PBEsol predicts that Br₂ClHK₄ (P2/m, monoclinic) has a formation enthalpy of -1.46 eV/atom.